Calculations on the vacancy-aluminum pair (V_O–Al_Hf) in o-hafnium oxide (space group Pca21, No. 29) (charge 0, spin 1/2, on the O site with 4 Hf at a mean 2.18 Å, about C1 symmetry, nucleus: Hf with 6 O at 2.03 to 2.22 Å, 3.5 Å from the atom with the most spin) with r2SCAN on HSE06 geometries (remark: hardly checked against measurements for such a metal; the electron may be partly the host's own; the orbital term is left out, and may be large; the isotropic part lacks core polarization) yield an isotropic hyperfine coupling constant of ¹⁷⁷Hf of 109 MHz and a dipolar ¹⁷⁷Hf hyperfine coupling constant T (A∥ = a_iso + 2T) of 11.1 MHz.

With PBEsol on HSE06 geometries, we obtain for Co on Hf's site in HfZrO4 (space group Pc) (polar orthorhombic phase, Hf and Zr in alternate (001) planes, charge +1, spin 1, about C1 symmetry, nucleus: Hf with 7 O at 2.01 to 2.55 Å, 4.09 Å from the atom with the most spin) (remark: hardly checked against measurements for such a metal; a lower, rearranged state exists; the ground state is unsure; another electronic state than HSE06's; the isotropic part lacks core polarization) an isotropic hyperfine coupling constant of ¹⁷⁷Hf of -3.28 MHz and a dipolar ¹⁷⁷Hf hyperfine coupling constant T (A∥ = a_iso + 2T) of -0.12 MHz.